Simulation summary

HSE06 gives a Si dangling bond (backed by three Si) near the interface of Al-doped HfO2/SiO2 on Si(001) (0.7 Å into the Si from interface 4, the lower (001) face of Si against SiO2) (remark: one site in one model) a net spin moment, q = -1 of 0.00 μ_B, a nearest-neighbour distance of the Si atom (Si–Si), q = -1 of 2.345 Å and a q_IAO(Si), charge state -1 of -0.32 e.
HSE06 predicts that Pd on N's site in free-standing monolayer h-BN (remark: such sites, shapes and spins missed their lab check) has a net magnetic moment from spin at q = +1 of 0.0 μ_B, a shortest Pd–B bond length, charge state +1 of 2.03 Å, a Pd Bader charge, charge state +1 of -0.48 e, a net magnetic moment from spin at q = 0 of 1 μ_B, a shortest Pd–B bond length, charge state 0 of 2.02 Å and a Pd Bader charge, charge state 0 of -0.81 e.
HSE06 gives a near-interface H interstitial at Al2O3 on Al0.25Ga0.75N(0001) (1.4 Å into the amorphous Al2O3 from interface 1, the Ga face, (0001), of Al0.25Ga0.75N against Al2O3, bonded to 1 H at charge +1, bonded to 1 Al + 1 Ga at charge -1) (remark: one site in one model; the defect moves or rebonds away from this site) a net spin moment, q = 0 of 1 μ_B, a nearest-neighbour distance of the H atom (H–H), q = 0 of 0.745 Å, a q_IAO(H), charge state 0 of 0.03 e and a largest Hirshfeld-projected spin on any one atom, an Ga atom, charge state 0 of 0.45 μ_B.
HSE06 predicts that an O vacancy near the interface of SiO2 on Si3N4 (z = 5.1 Å into a-SiO2 (z = 0 at interface 1), bonding neighbors: 2 Si) (remark: one site in one model) has a net spin moment, q = +2 of 0.00 μ_B and a shortest Si-Si distance across the vacancy in charge state +2 of 5.27 Å.
HSE06+D3(BJ) gives an O dangling bond (backed by one Al) near the interface of amorphous Al2O3 on monolayer WSe2 (1.2 Å into the amorphous Al2O3 from interface 2) (remark: one site in one model; the defect moves or rebonds away from this site) a net spin moment, q = -1 of 0.00 μ_B, a nearest-neighbor distance of the O atom, to H, charge state -1 of 0.969 Å and a q_IAO(O), charge state -1 of -0.80 e.
HSE06 gives Cl-for-S substitution in a freestanding 1T-phase PtS2 monolayer (remark: such sites, shapes and spins missed their lab check) a net magnetic moment from spin at q = +1 of 0.0 μ_B, a shortest Cl–Pt bond length, charge state +1 of 2.50 Å, a Cl Bader charge, charge state +1 of -0.34 e, a net magnetic moment from spin at q = 0 of 1 μ_B, a shortest Cl–Pt bond length, charge state 0 of 2.45 Å and a Cl Bader charge, charge state 0 of -0.38 e.
HSE06 gives Re-for-Mo substitution in a freestanding 2H-phase MoSe2 monolayer (remark: such sites, shapes and spins missed their lab check) a net magnetic moment from spin at q = -1 of 0.0 μ_B, a shortest Re–Se bond length, charge state -1 of 2.44 Å and a Re Bader charge, charge state -1 of 0.66 e.
HSE06 predicts that Y on Hf's site near the interface of monoclinic HfO2(001) on amorphous SiO2 (site 0.9 Å inside monoclinic HfO2, counted from interface 2, coordinated to 7 O) (remark: one site in one model) has a net spin moment, q = -1 of 0.00 μ_B, a nearest-neighbor distance of the Y atom, to O, charge state -1 of 2.057 Å and a q_IAO(Y), charge state -1 of 1.32 e.
HSE06 predicts that interstitial H near the interface of SiO2 on Si(001) (model 2) (0.4 Å into the Si from interface 2, bonded to 2 Si at charge +1, bonded to 1 Si at charge -1) (remark: one site in one model) has a net spin moment, q = 0 of 1 μ_B, a nearest-neighbor distance of the H atom, to Si, charge state 0 of 1.47 Å, a q_IAO(H), charge state 0 of -0.10 e and a largest Hirshfeld-projected spin on any one atom, an Si atom, charge state 0 of 0.40 μ_B.
RPBE-D3(0) on r²SCAN+rVV10 geometries gives one Cl atom on free-standing graphene with a six-atom hole (one ring) whose 6 rim atoms each carry one H (at the TS for diffusion through the layer) (remark: the spin state depends on the k-mesh) a total magnetic moment of 0.00 μ_B.
HSE06 predicts that H_i near the a-SiO2/a-InGaZnO4 interface (d = 1.9 Å from interface 2 into a-InGaZnO4, bonding: 1 O (q = +1), 1 Zn (q = -1)) (remark: one site in one model) has a net spin moment, q = -1 of 0.00 μ_B, a nearest-neighbor distance of the H atom, to Zn, charge state -1 of 1.576 Å and a q_IAO(H), charge state -1 of -0.48 e.
HSE06 predicts that a single oxygen vacancy flanked by 2 N that substitute for 2 O, near the interface of amorphous HfO2 on amorphous In2O3 (0.0 Å deep in a-HfO2, measured from interface 1) (remark: one site in one model; the defect moves or rebonds away from this site) has a net spin moment, q = +2 of 0.00 μ_B.